- reactant complex of the gas-phase ligand exchange PtH(CH3)2Cp + BH3 → PtH2(CH3)Cp + BH2CH3, singlet: r2SCAN-D4//ωB97X-D3(BJ) (remark: not checked against measurements) H_rel (298 K, separated reactants as zero) -54.0 kJ mol⁻¹
- reactant complex of the gas-phase abstraction Pt(acac)2 + NH2 → Pt(CH3C(O)CHC(CH2)O)(acac) + NH3, doublet; acac: acetylacetonate: PBE0-D3(BJ)//ωB97X-D3(BJ) (remark: not checked against measurements) H_rel (298 K, separated reactants as zero) -15.4 kJ mol⁻¹
- reactant-side complex (gas-phase ligand exchange, AlF₃ + BBr₃ → AlBrF₂ + BBr₂F), singlet: ωB97M-V//ωB97X-D3(BJ) (remark: not checked against measurements) H_rel (298 K, separated reactants as zero) -43.3 kJ mol⁻¹
- the product complex of the gas-phase ligand exchange Ga(CH3)3 + Al(N(CH3)2)3 → Ga(N(CH3)2)(CH3)2 + Al(N(CH3)2)2(CH3), singlet: ωB97M-V//ωB97X-D3(BJ) (remark: not checked against measurements) H_rel (298 K, separated reactants as zero) -196.8 kJ mol⁻¹
- complex between the products TaH₄Cl and HCl of the gas-phase TaH₃Cl₂ + H₂ protolysis, singlet: ωB97M-V//ωB97X-D3(BJ) (remark: not checked against measurements) H_rel (298 K, separated reactants as zero) 157.2 kJ mol⁻¹
- product complex for the gas-phase ligand-exchange reaction Ni(CH₂CHCH₂)₂ + SiCl(CH₃)₃ → Ni(CH₂CHCH₂)Cl + Si(CH₂CHCH₂)(CH₃)₃, singlet: ωB97M-V//ωB97X-D3(BJ) (remark: not checked against measurements) H_rel (298 K, separated reactants as zero) -10.7 kJ mol⁻¹
- product complex for the gas-phase ligand-exchange reaction SnCl₂ + AlI₃ → SnClI + AlClI₂, singlet: ωB97M-V//ωB97X-D3(BJ) (remark: not checked against measurements) H_rel (298 K, separated reactants as zero) -148.5 kJ mol⁻¹
- product complex of the gas-phase silylation Sc(Me-amd)Cp2 + SiH4 → Sc(SiH3)Cp2 + HMe-amd, singlet; HMe-amd: N,N'-dimethylacetamidine, Me-amd: N,N'-dimethylacetamidinate: PW6B95-D3(BJ)//ωB97X-D3(BJ) (remark: not checked against measurements) H_rel (298 K, separated reactants as zero) 49.2 kJ mol⁻¹
- the reactant complex of the gas-phase ligand exchange Ni(acac)2 + AlI3 → Ni(acac)I + Al(acac)I2, triplet; acac: acetylacetonate: r2SCAN-D4//ωB97X-D3(BJ) (remark: not checked against measurements; a ground state's spin is unsure) H_rel (298 K, separated reactants as zero) -118.0 kJ mol⁻¹
- pre-reactive complex in the gas-phase oxidative addition of HBr to Rh(Me-amd)(CO)₂ giving RhH(Me-amd)Br(CO)₂, singlet; Me-amd: N,N'-dimethylacetamidinate: ωB97M-V//ωB97X-D3(BJ) (remark: not checked against measurements) H_rel (298 K, separated reactants as zero) -29.9 kJ mol⁻¹
- product complex for the gas-phase ligand-exchange reaction WO₂Cl₂ + In(CH₃)₃ → WO₂(CH₃)Cl + In(CH₃)₂Cl, singlet: PW6B95-D3(BJ)//ωB97X-D3(BJ) (remark: not checked against measurements) H_rel (298 K, separated reactants as zero) -123.7 kJ mol⁻¹
- product complex for the gas-phase ligand-exchange reaction TaH(CH₃)₃Cl + SiH₄ → TaH₂(CH₃)₃ + SiH₃Cl, singlet: r2SCAN-D4//ωB97X-D3(BJ) (remark: not checked against measurements) H_rel (298 K, separated reactants as zero) 5.9 kJ mol⁻¹
- pre-reaction complex of the gas-phase protolysis MoCl₂F₃ + HF → MoClF₄ + HCl, doublet: PW6B95-D3(BJ)//ωB97X-D3(BJ) (remark: not checked against measurements) H_rel (298 K, separated reactants as zero) -32.3 kJ mol⁻¹
- reactant complex of the gas-phase protolysis MoCp2Cl2 + CH3OH → Mo(CH3O)Cp2Cl + HCl, singlet: PBE0-D3(BJ)//ωB97X-D3(BJ) (remark: not checked against measurements) H_rel (298 K, separated reactants as zero) -40.5 kJ mol⁻¹
- the reactant complex of the gas-phase protolysis SiH2IOH + H2O → SiH2(OH)2 + HI, singlet: r2SCAN-D4//ωB97X-D3(BJ) (remark: not checked against measurements) H_rel (298 K, separated reactants as zero) -31.2 kJ mol⁻¹
- reactant complex (RC) of the oxidative addition IrCl₃(g) + CH₃CH₂I(g) → Ir(C₂H₅)Cl₃I(g), triplet: r2SCAN-D4//ωB97X-D3(BJ) (remark: not checked against measurements; strong spin-orbit coupling is left out) H_rel (298 K, separated reactants as zero) -106.0 kJ mol⁻¹
- reactant complex of the gas-phase oxidative addition NbCp(CO)3 + SiH2Cl2 → Nb(SiH2Cl)CpCl(CO)3, singlet: PBE0-D3(BJ)//ωB97X-D3(BJ) (remark: not checked against measurements) H_rel (298 K, separated reactants as zero) -113.9 kJ mol⁻¹
- the reactant complex of the gas-phase reaction Hf(N(CH3)2)3Cp + cyclo[NHSiH2NHSiH2] → Hf(NHSiH2NHSiH2(cyclo[CHCHCHCHCH]))(N(CH3)2)3, singlet; second reactant: a molecular model of a silazane ring of two Si; surface modeled: silicon nitride: PW6B95-D3(BJ)//ωB97X-D3(BJ) (remark: not checked against measurements; a structure keeps a stray imaginary mode) H_rel (298 K, separated reactants as zero) -57.6 kJ mol⁻¹
- entrance-channel complex of the gas-phase W(CH₃)₆ + H → W(CH₂)(CH₃)₅ + H₂ abstraction, doublet: r2SCAN-D4//ωB97X-D3(BJ) (remark: not checked against measurements) H_rel (298 K, separated reactants as zero) -0.8 kJ mol⁻¹
- the reactant complex of the gas-phase ligand exchange IrCl3 + AlH(CH3)2 → IrHCl2 + Al(CH3)2Cl, triplet: r2SCAN-D4//ωB97X-D3(BJ) (remark: not checked against measurements; strong spin-orbit coupling is left out) H_rel (298 K, separated reactants as zero) -170.4 kJ mol⁻¹
- post-abstraction complex for Ga(C₂H₅)₃ + NH₂ → Ga(C₂H₄)(C₂H₅)₂ + NH₃ (gas phase), doublet: r2SCAN-D4//ωB97X-D3(BJ) (remark: not checked against measurements) H_rel (298 K, separated reactants as zero) -133.6 kJ mol⁻¹
- the product complex of the gas-phase ligand exchange TaF5 + Ga(CH3)3 → Ta(CH3)F4 + Ga(CH3)2F, singlet: PBE0-D3(BJ)//ωB97X-D3(BJ) (remark: not checked against measurements) H_rel (298 K, separated reactants as zero) -84.5 kJ mol⁻¹
- reactant complex of the gas-phase protolysis Rh(EtCp)(cod) + HCOOH → Rh(HCOO)(cod) + EtCpH, singlet; EtCpH: 1-ethylcyclopentadiene, cod: 1,5-cyclooctadiene: r2SCAN-D4//ωB97X-D3(BJ) (remark: not checked against measurements) H_rel (298 K, separated reactants as zero) -34.9 kJ mol⁻¹
- reactant complex of the gas-phase protolysis Sc(Me-amd)Cp2 + HCl → Sc(Me-amd)CpCl + CpH, singlet; Me-amd: N,N'-dimethylacetamidinate: ωB97M-V//ωB97X-D3(BJ) (remark: not checked against measurements) H_rel (298 K, separated reactants as zero) -33.9 kJ mol⁻¹